Calculated properties

Crystal & Space group & Case & Functional & Remark & Substitution energy [eV] \\
\hline
orthorhombic Co3 Ni1 Si8 & Cmmm & Au incorporated on the Co sublattice (site 2 of 2), substituted fraction x = 1/6 & r²SCAN & - & 2.26 \\
rhombohedral ordered Sc0.8Al0.2N & R-3m & C incorporated on the N sublattice (site 3 of 3), substituted fraction x = 1/20 & SevenNet-0 (machine-learned potential) & - & 3.56 \\
trigonal C6 Si5 Sn1 & P3m1 & Al incorporated on the Si sublattice (site 1 of 5), substituted fraction x = 1/15 & MACE-MPA-0+D3(BJ) (machine-learned potential) & - & 0.62 \\
LuCu5 & F-43m & Zn substituting for Cu (6-fold site), 1 in 20 & r²SCAN & - & -0.22 \\
tetragonal ordered Ge0.75Si0.25 & P-4m2 & Ga incorporated on the Ge sublattice (next to 4 Ge), substituted fraction x = 1/24 & GGA-PBE & doubtful & 0.10 \\
fluorite-type SrCl2 & Fm-3m & Br incorporated on the Cl sublattice, substituted fraction x = 1/16 & revPBE & - & 0.56 \\
TiTaAl6 & Cmmm & Sc substituting for Ti, 1 in 4 & GGA-PBEsol & - & 0.19 \\
monoclinic ordered GeS0.5Te0.5 & Cm & In incorporated on the Ge sublattice (site 1 of 2), substituted fraction x = 1/18 & GGA-PBEsol & doubtful & -0.18 \\
monoclinic ordered In0.2Al0.8Sb & Cm & Sn incorporated on the Al sublattice (site 3 of 4), substituted fraction x = 1/12 & r²SCAN & doubtful: it includes the strain energy of another functional's geometry & 1.23 \\
trigonal Mo1 S2 Se2 Ta1 & P3m1 & Bi incorporated on the Se sublattice (next to 3 Mo), substituted fraction x = 1/8 & PBE+D3(BJ) & - & 1.95 \\
fluorite-type SrF2 & - & Y incorporated on the Sr sublattice, substituted fraction x = 1/8 & r²SCAN & - & 2.07 \\
orthorhombic ordered Cd0.5Zn0.5S0.5Se0.5 & Pmm2 & N incorporated on the S sublattice, substituted fraction x = 1/8 & GGA-PBEsol & doubtful & 3.13 \\
cubic Au1 Ga1 Li2 & F-43m & Al incorporated on the Ga sublattice, substituted fraction x = 1/8 & GGA-PBEsol & - & 0.02 \\
GeSSe & P3m1 & Ta substituting for Ge, 1 in 9 & PET-OMAD-S+D3(BJ) (machine-learned potential) & - & -1.75 \\
rhombohedral ordered Ge0.125Si0.875 & R3 & P incorporated on the Si sublattice (site 1 of 3), -1.5% (0001) biaxial strain ({111} of the parent cubic lattice), 1 out of 28 replaced & GGA-PBE & - & -0.13 \\
Y3Ti3Al2C2 & Cmm2 & In substituting for Al (12-fold site), 1 in 6 & GGA-PBE & - & -0.18 \\
rhombohedral Cd2 O6 Sn1 Ti1 & R3 & Sb incorporated on the Cd sublattice (site 1 of 2), substituted fraction x = 1/8 & SCAN & doubtful: it includes the strain energy of another functional's geometry & 2.05 \\
trigonal Nb1 S3 Se1 W1 & P3m1 & As incorporated on the S sublattice (site 2 of 3), substituted fraction x = 1/12 & PBE+D3(BJ) & - & 2.06 \\
Nb2CN & R-3m & Bi substituting for Nb, 1 in 14 & DFT-LDA & - & 6.81 \\
trigonal ordered CdCl1.5Br0.5 & P3m1 & Se incorporated on the Br sublattice, substituted fraction x = 1/4 & PBEsol+D3(BJ) & doubtful: it includes the strain energy of another functional's geometry & 2.83 \\
rhombohedral ordered CdS0.5Se0.5 & R3m & Sb incorporated on the Se sublattice, substituted fraction x = 1/7 & GGA-PBEsol & doubtful: it includes the strain energy of another functional's geometry & 2.35 \\
tetragonal Cu1 O2 Sn1 & P4mm & Sb incorporated on the Cu sublattice, substituted fraction x = 1/8 & optB88-vdW & doubtful: it includes the strain energy of another functional's geometry & -1.51 \\
rhombohedral C2 Si1 Zr1 & R3m & Ga incorporated on the Si sublattice, substituted fraction x = 1/7 & r²SCAN & - & 1.54 \\
monoclinic S4 Se4 Sn3 Ti1 & Cm & P incorporated on the S sublattice (site 2 of 3), substituted fraction x = 1/8 & r²SCAN & - & 2.16 \\